{"formula": "elementary step N2H4* → NH2NH* + H* on I-covered Mo(110) with 6.2 preadsorbed I atoms per nm²", "case": "slab cell with a surface area of 1.12 nm²", "xc": "harmonic transition-state theory on r²SCAN+rVV10//rev-vdW-DF2", "remark": "the same calculation in rev-vdW-DF2 missed its lab check on clean surfaces' barriers", "log10 of the forward rate constant in s⁻¹ (200 °C)": 6.3, "log10 of the forward rate constant in s⁻¹ (300 °C)": 7.5, "log10 of the forward rate constant in s⁻¹ (400 °C)": 8.3, "log10 of the backward rate constant in s⁻¹ (300 °C, per site at unit coverages)": -2.1}
{"formula": "BAs", "sg": "F-43m", "case": "in biaxial tension in (111), equal strains in the plane, free along its normal", "xc": "DFT (r2SCAN)", "lowest phonon frequency (over a small supercell's wavevectors without the translations, negative if imaginary, at 16% biaxial strain) [THz]": 4.02}
{"formula": "hydroxylated α-cristobalite SiO2(101) (single silanols, 4.9 OH/nm²)", "case": "band of the symmetric C-H stretch of CH3 bonded to Si (3 modes per cell) at the reacting site before the step O-SiMe3* + Si2Cl6 → O-Si(SiCl3)Cl2* + SiMe3Cl (earlier: SiMe3(NMe2) binds at O-H and loses NMe2 as HNMe2; SiCl3 = trichlorosilyl), 1.6 nm² per periodic cell", "xc": "rev-vdW-DF2", "remark": "such values missed their lab check in r2SCAN+rVV10", "harmonic wavenumber (intensity-weighted mean) [cm-1]": 2931}
{"formula": "freestanding (100)-oriented film of SnO2 in the α-PbO2 structure (Pbcn, 3 cation layers thick)", "case": "4.7 x 5.7 x 5.2 Å reference cell for hkl, uncovered surfaces", "xc": "one-shot HSE06 on r²SCAN+rVV10 orbitals and geometries", "remark": "not checked against measurements", "surface energy (mean of both faces) [J/m²]": 1.77, "energy relative to the bulk rutile (P42/mnm) phase [meV per cation]": 1166.3, "energy of the crystal that it was cut from relative to the bulk rutile (P42/mnm) phase [meV per cation]": 59.5}
{"formula": "amorphous In-Ga-Zn-O (In:Ga:Zn = 2:1:3)", "case": "Zn atom (bonded to 4 O; to 5 O without the defect; 3.41 Å from the defect) at interstitial H (charge -1; as H on metal; nearest metals Zn at 1.5 Å, Zn at 1.8 Å, Zn at 1.9 Å, Zn at 2.9 Å and Zn at 3.4 Å)", "xc": "HSE06 on r²SCAN geometries", "remark": "such values missed their lab check; a learned potential made the glass; usually not the lowest form at this charge; includes a lasting rearrangement of the glass; the sign means little, as η is near 1", "quadrupole coupling C_Q of ⁶⁷Zn [MHz]": -31.2}
{"formula": "amorphous In-Zn oxide (In:Zn = 5:1)", "case": "O atom (bonded to 4 In at 2.08 to 2.61 Å), defect-free, quenched sample 4", "xc": "DFT (r2SCAN)", "remark": "such values missed their lab check; a learned potential made the glass", "quadrupole coupling C_Q of ¹⁷O [MHz]": 3.59, "field-gradient asymmetry η": 0.59}
{"formula": "Pt", "sg": "#225", "case": "As_Pt at the ISF on the (111) plane", "xc": "PBEsol on r²SCAN geometries", "remark": "not checked against measurements; a lower structure may be missing", "segregation energy (on the site nearest the fault plane, negative if bound) [eV]": -0.159}
{"formula": "superlattice of alternating (111) layers of perovskite SrTiO3 and BaTiO3", "case": "3 and 1 cation planes in turn, stress-free, space group Cm, pseudocubic axes a ≤ b ≤ c", "xc": "DFT (PBEsol)", "remark": "the same calculation in r2SCAN+rVV10 missed its lab check; the cell is polar, so this may be a frozen ferroelectric's response; its symmetry isn't settled; omits the quantum motion that keeps real SrTiO3 non-polar", "soft-mode frequency along a [cm-1]": 7, "soft-mode frequency along b [cm-1]": 7, "soft-mode share of the ionic permittivity along a": 0.29}
{"formula": "V_N near the interfaces of Si3N4 on polar-terminated GaN", "case": "1.4 Å inside GaN from interface 1, Si3N4/GaN on the (0001) Ga face", "xc": "DFT (r2SCAN)", "remark": "one site in one model; one charge is only metastable; the same calculation in HSE06 missed its lab check", "transition level above valence band of GaN (+3/+2) [eV]": -0.06, "transition level above valence band of GaN (+3/+1) [eV]": -0.10, "transition level above valence band of GaN (+2/+1) [eV]": -0.14}
{"formula": "hydroxylated monoclinic HfO2(-111) surface (2.3 terminal OH/nm², 2.3 bridging OH/nm²)", "case": "N atom (in C12H30N4W; bonded to C and W) of reacted W(NtBu)2(NMe2)2 (turned into C12H31N4OW (with OH from the slab, on Hf and O)), surface coverage 0.57 nm⁻²", "xc": "r²SCAN ΔSCF on r²SCAN+rVV10 geometries", "remark": "not checked against measurements; other products may be lower", "core-level N 1s binding-energy shift (relative to N bonded to C and W in gaseous W(NtBu)2(NMe2)2) [eV]": 0.41, "initial-state part of the N 1s shift (relative to N bonded to C and W in gaseous W(NtBu)2(NMe2)2) [eV]": 1.36, "final-state (screening) part of the N 1s shift (relative to N bonded to C and W in gaseous W(NtBu)2(NMe2)2) [eV]": -0.95}
{"formula": "wurtzite AlN", "sg": "P63mc", "case": "P on N's site, net spin 1 μB at charge +3 and 0 μB at charge +2", "xc": "hybrid DFT (HSE06)", "remark": "the same atoms are lower as another defect; such values missed their lab check", "relaxation energy (charge +3, from the geometry of charge +2) [eV]": 0.77, "Huang Rhys factor (charge +3, from the geometry of charge +2)": 13, "effective phonon energy (charge +3, along the +3/+2 configuration coordinate) [meV]": 51, "relaxation energy (charge +2, from the geometry of charge +3) [eV]": 0.87, "Huang Rhys factor (charge +2, from the geometry of charge +3)": 14, "effective phonon energy (charge +2, along the +3/+2 configuration coordinate) [meV]": 56}
{"formula": "bare InP film surface, (110) orientation", "case": "reaction MeOH → OMe* + H* (dissociative adsorption), in-plane supercell area 1.47 nm²", "xc": "r²SCAN+rVV10", "zero-point correction to the activation barrier (from the adsorbed state) [eV]": -0.18, "zero-point correction to the transition-state energy (relative to the separated reactants) [eV]": -0.12, "zero-point correction to the adsorption energy before reaction [eV]": 0.05, "zero-point correction to the reaction energy (from the separated reactants to the product) [eV]": -0.07}
{"formula": "unpassivated germanium (100) in the p(2×2) tilted-dimer structure", "case": "F atom (bonded to Ge of the surface; F-surface Ge 1.76 Å) of reacted SF4 (split into F2S (on Ge) and 2 × F (on Ge)), surface coverage 0.78 nm⁻²", "xc": "PBEsol ΔSCF on r²SCAN+rVV10 geometries", "remark": "its lab check passed, but had no case like this; other products may be lower", "core-level F 1s binding energy (from the vacuum level of the adsorbate-free surface, calibrated to one measured line) [eV]": 688.84}
{"formula": "hydrogen interstitial (H_i) in a-In-Sn-Zn-O with In:Sn:Zn = 3:1:2", "case": "Fermi energy at E_C, chemical potential set by ½H2", "xc": "HISS", "remark": "a learned potential made the glass; not checked against measurements; some of its traps are shallow in r2SCAN, and may ionise in a larger cell", "standard deviation over sites of the formation energy (charge -1) [eV]": 0.28}
{"formula": "the reaction AlH(CH3)2* → Al(CH3)2* + H* on Al/Sc-terminated Al3Sc(111) precovered with 3.0 (Cp) per nm²", "case": "2.03 nm² cell", "xc": "harmonic transition-state theory on optB88-vdW//rev-vdW-DF2", "remark": "the same calculation in rev-vdW-DF2 missed its lab check on clean surfaces' barriers; the surface itself rearranges; may include a further rebuilding of the surface", "log10 of the forward rate constant in s⁻¹ (200 °C)": 11.3, "log10 of the forward rate constant in s⁻¹ (300 °C)": 11.5, "log10 of the forward rate constant in s⁻¹ (400 °C)": 11.7, "log10 of the backward rate constant in s⁻¹ (300 °C, per site at unit coverages)": 10.4, "log10 of the reaction probability per collision from the gas (300 °C, if the layer doesn't block it)": 0.0}
{"formula": "Zr_1 on Cu(111)", "xc": "DFT (PBEsol)", "remark": "the same calculation in r2SCAN+rVV10 missed its lab check on barriers; functionals disagree on its spin", "hopping diffusion barrier in the easiest direction [eV]": 0.035}
{"formula": "bare Al(111) slab", "case": "C atom (bonded to 2 H and C, and to Al of the surface; one of 2 alike) of intact adsorbed C2H4, surface coverage 0.91 nm⁻²", "xc": "r²SCAN+rVV10", "bond length C-H [Å]": 1.09, "bond length C-C [Å]": 1.53, "bond length C-Al (to the surface) [Å]": 2.04, "height above the adsorbate-free surface's top heavy atom [Å]": 2.3}
{"formula": "CuAl2", "sg": "I4/mcm", "case": "K migration by the vacancy mechanism, on Al's site, paired with a vacancy of Al", "xc": "DFT (r2SCAN)", "magnetic moment of K (at the transition state) [μB]": 0, "relaxation volume (at the transition state) [Å³]": 22.7, "shortest K-Cu distance (at the transition state) [Å]": 2.85, "shortest K-Al distance (at the transition state) [Å]": 2.92}
{"formula": "bare wurtzite ZnO(10-10)", "case": "ordered monolayer of the thiol C12H23F3S (R-SH → RS* + H*, R = 12,12,12-trifluorododecyl, H* on a surface anion), 3.98 molecules per nm², 2 per cell", "xc": "optB88-vdW on rev-vdW-DF2 geometries", "remark": "this kind of calculation missed its lab check; such changes were mostly too negative", "change in work function on coating (the step in the vacuum level, with no band bending) [eV]": 0.77}
{"formula": "molybdenite (MoS2)", "sg": "#194", "case": "H_i, spin-polarized, total moment 0 μB at charge state +1 and 1 μB at charge state 0", "xc": "HISS", "remark": "such values missed their lab check", "relaxation energy (charge +1, from the geometry of charge 0) [eV]": 0.80, "relaxation energy (charge 0, from the geometry of charge +1) [eV]": 0.22}
{"formula": "freestanding Hf0.5Zr0.5O2 membrane with (-111) faces and 3 cation layers, derived from the monoclinic P21/c polymorph", "case": "Hf and Zr alternating plane by plane, 4 surface O swapped for 2 F apiece on each side of a cell of area 44 Å²", "xc": "r²SCAN+rVV10", "remark": "not checked against measurements", "effective coordination number in cation layer 1 (counted from the face with the higher vacuum level)": 6.7, "effective coordination number in cation layer 2 (counted from the face with the higher vacuum level)": 6.8, "effective coordination number in cation layer 3 (counted from the face with the higher vacuum level)": 6.6}
{"formula": "the reaction CH3* → CH2* + H* on Si/Ti-terminated Ti5Si3(0001)", "xc": "RPBE//rev-vdW-DF2", "remark": "the program warned about an electronic state", "activation barrier from the adsorbed reactant [eV]": 1.13}
{"formula": "OH-terminated α-Al2O3(0001) with a bridging-OH coverage of 15.3 per nm²", "case": "reaction O-SiMe3* + [AlMe2(OiPr)]2 → O-Al2Me3(OiPr)2* + SiMe4 (inhibitor's displacement; following O-H* + SiMe3(NMe2) → O-SiMe3* + HNMe2; the grafted Si is bonded to one O of the surface), in-plane supercell area 1.37 nm²", "xc": "HSE06-D3(BJ)//r²SCAN+rVV10", "remark": "not checked against measurements", "adsorption energy before reaction (negative if bound) [eV]": -1.15, "reaction energy (from the separated reactants to the separated products) [eV]": -1.03, "reaction energy (from the separated reactants to the separated products, at the best site found) [eV]": -1.50, "reaction energy (from the separated reactants to the adsorbed products, before desorption) [eV]": -1.62, "desorption energy of the gaseous product [eV]": 0.59}
{"formula": "amorphous In-Ga-Zn-O (In:Ga:Zn = 2:1:2)", "case": "O atom (bonded to 2 In and 1 Zn; to 3 In and 1 Zn without the defect; 2.81 Å from the defect) at an O vacancy holding one H (charge -1; as H on metal; the missing O was bonded to 3 In and 1 Ga; nearest metals Ga at 1.8 Å, In at 2.2 Å, In at 2.4 Å, In at 2.5 Å and Ga at 3.4 Å)", "xc": "DFT (r2SCAN)", "remark": "not checked against measurements; a learned potential made the glass; it may ionize in a larger cell; metals trap two of the electrons, and in HSE06 such forms are almost never as stable as charge +1; without the cell's charged background, about 0.2 eV higher per unit of positive charge; with the core hole its sign may differ", "initial-state O 1s binding-energy shift (relative to its element's mean in the defect-free film) [eV]": -0.41, "initial-state O 1s binding-energy shift (relative to the same atom without the defect) [eV]": -0.33}